First-principles data

## Ca1 K2 S4 Sn2 [C2/m], (010) surface plane, 8.1 Å slab
r2SCAN meta-GGA results
ionization energy: 4.60 eV

## Pb3Sc4O9 [R-3m]
r2SCAN meta-GGA results
formation energy per atom: -2.78 eV/atom

## La2HfZrPt2 [Ibam], (001) surface, 9.3 Å film
v2-sregTM results
calculated energy band gap: 0.00 eV

## Ga1 Ir4 Sc5 [P4/mmm], neutral Sc antisite on the Ir site (site 1 of 2), 40 atoms/cell
DFT (PBEsol) results
maximum local spin moment: 0.118 μ_B

## O2 Y1 [C2/m], (010) surface plane, 3.7 Å slab
r2SCAN meta-GGA results
EA: 1.34 eV

## Au1 O3 Sc1 [Cmmm], neutral Au interstitial, 30-site supercell, all Δμ = 0 relative to the elemental phases
r2SCAN meta-GGA results
ΔE$_{f}$: 3.73 eV

## Ge2 W1 [I4/mmm], (101) surface plane, 12.3 Å slab
DFT (PBEsol) results
electron work function: 4.84 eV

## Ba1 Nb2 O6 Ti2 [P4/mmm], neutral Nb vacancy, 33-site supercell, all Δμ = 0 relative to the elemental phases
BEEF-vdW results
remark: doubtful: it includes the strain energy of another functional's geometry
ΔE$_{f}$: 1.97 eV

## Au2 In1 Pd1 [I$\bar{4}$m2]
optB86b-vdW results
remark: doubtful: it includes the strain energy of another functional's geometry
formation energy per atom: -0.27 eV/atom

## ordered Ta$_{0.5}$Nb$_{0.5}$Co [P2$_{1}$/m]
DFT (PBEsol) results
density of states within about 0.2 eV of the Fermi energy: 0.615 states/eV per atom

## Li9 N1 S3 [Pm$\bar{3}$m], neutral N antisite on the S site, 52-site supercell, all Δμ = 0 relative to the elemental phases
HSE06 hybrid DFT results
ΔE$_{f}$: 5.10 eV

## BeSe [P4/nmm], Sb substituting for Se, 1 in 16
r2SCAN-L results
remark: doubtful: it includes the strain energy of another functional's geometry
substitution energy E$_{sub}$: 3.06 eV

## L12 NbRu$_{3}$, substitutional Mn impurity at the Nb site, substituted fraction x = 1/8
r2SCAN+rVV10 results
remark: doubtful
net magnetic moment of the simulation cell (spin only): 1.692 μ_B

## Au1 Mn1 O3 [P2$_{1}$/m], (100) surface plane, 8.9 Å slab
HSE06 hybrid DFT results
remark: not the ground state; doubtful: it includes the strain energy of another functional's geometry
surface energy: 1.39 J/m2

## RuPdSi4 [R-3m]
DFT-LDA results
density of states within about 0.4 eV of the Fermi energy: 0.372 states/eV per atom

## Ga4 La2 Sc1 Zn3 [C222], substitutional Au impurity at the Zn site (4-fold site), substituted fraction x = 1/9
PET-OMAD-S (machine-learned potential) results
substitution energy E$_{sub}$: -0.92 eV

## Ba3 Hf2 Mn1 O9 [P$\bar{3}$m1]
BEEF-vdW results
maximum local spin moment: 2.696 μ_B

## As1 Ba2 Bi1 Hg1 [Cmc2$_{1}$], (110) surface plane, 9.2 Å slab
DFT (PBEsol) results
ionization energy: 2.66 eV

## As2 Ba1 Ir1 Ni1 [I$\bar{4}$m2], (100) surface plane, 4.0 Å slab
r2SCAN meta-GGA results
electron work function: 4.37 eV

## Al5 Ga1 P6 Si6 [Cm]
DFT-LDA results
remark: doubtful: it includes the strain energy of another functional's geometry
energy relative to the composition-weighted average of AlSiP and GaSiP in their R3m forms: -2.567 meV/atom

## Zr4S5SeTe2 [Pm], sheet, 2 layers
rVV10 results
remark: doubtful
electron work function: 5.27 eV

## In1 Ti4, (010)-oriented slab, t$_{film}$ ≈ 8 Å, surface ∥ parent {001}_tet, Tl replacing the outermost In
WC results
electron work function: 3.46 eV

## Al2 B1 In1 N4 [P$\bar{4}$2m], neutral In vacancy, 32-site supercell, all Δμ = 0 relative to the elemental phases
r2SCAN meta-GGA results
ΔE$_{f}$: 3.99 eV

## Ga1 H6 K1 Na2 [Fm$\bar{3}$m]
GW (G0W0@HSE06) results
calculated energy band gap: 3.79 eV